DFT results

Within PBEsol0, NaPN2 in Fd-3m is found to have a computed smallest direct gap of 2.239 eV. Within LDA, Sc2Ru2Al in Immm is found to have a density of states within about 0.2 eV of the Fermi level of 0.690 states/eV per atom. MoNi3 in P63/mmc was studied in PBEsol+DMFT, where its largest lasting moment of a d shell in the paramagnet equals 0.246 μB, its largest instantaneous moment of a d shell equals 1.801 μB and its mass enhancement of the quasiparticles equals 1.337. Within N12-SX, HfZrMoRh in P4mm is found to have a computed band gap of 0.00 eV. Within HSE, Zn6S5Te in Cm is found to have a lattice constant a of 20.37 Å, a lattice constant b of 3.925 Å, a lattice constant c of 6.792 Å, a density of 4.409 g/cm³, a mean distance to the nearest neighbour of 2.368 Å and a β of the conventional cell of 109.4 °. Within HSE, Mg6NiPtPd4 in I4/mmm is found to have a volume of 15.4 Å³/atom. Zn4AuCu in P4/mmm was studied in r²SCAN, where its resistivity times mean free path, ρλ (along c) equals 14.98 10⁻¹⁶ Ω m². FeCd2Ag in P4/mmm ((001) biaxial strain, ε = +1%) was studied in HSE12s, where its density of states within about 0.2 eV of the Fermi level equals 0.295 states/eV per atom, its spin polarisation near the Fermi level equals -27.18 % and its largest spin moment on one atom equals 3.640 μB.